Calculated properties

compound, case, theory, result
sapphire (Al2O3), "copper interstitial defect paired with a zinc dopant on an aluminum site, charge +1, spin 1/2, about C1 symmetry, nucleus: O with 3 Al at 1.85 to 2.03 Å, 1 Cu at 1.96 Å and 1 Zn at 2.13 Å, 1.96 Å from the atom with the most spin", HSE06, ¹⁷O A_iso -32.5 MHz; ¹⁷O dipolar hyperfine coupling T (A∥ = a_iso + 2T) -14.1 MHz; local spin population from Voronoi analysis 0.072 electrons; atomic s spin population ρs (PAW sphere) 0.004 electrons; spin-up minus spin-down p occupation in the atom's PAW sphere 0.064 electrons
monoclinic HfO2, "hydrogen interstitial defect paired with an yttrium dopant on a hafnium site, charge +1, spin 1/2, about C1 symmetry, nucleus: O with 3 Hf at 2.06 to 2.16 Å, 2.64 Å from the atom with the most spin", PBEsol on HSE06 geometries, ¹⁷O A_iso -9.13 MHz; ¹⁷O dipolar hyperfine coupling T (A∥ = a_iso + 2T) -17.2 MHz; ¹⁷O quadrupole coupling constant -1.57 MHz; local spin population from Voronoi analysis 0.111 electrons
monoclinic ZrO2, "niobium dopant on a zirconium site paired with a lanthanum dopant on a zirconium site, charge -1, spin 1/2, about C1 symmetry, nucleus: O with 3 Zr at 2.08 to 2.35 Å, 1 Nb at 2.25 Å and 1 O at 2.39 Å, 2.25 Å from the atom with the most spin", HSE06, ¹⁷O A_iso 0.06 MHz; ¹⁷O dipolar hyperfine coupling T (A∥ = a_iso + 2T) -3.03 MHz; local spin population from Voronoi analysis 0.027 electrons; spin-up minus spin-down p occupation in the atom's PAW sphere 0.005 electrons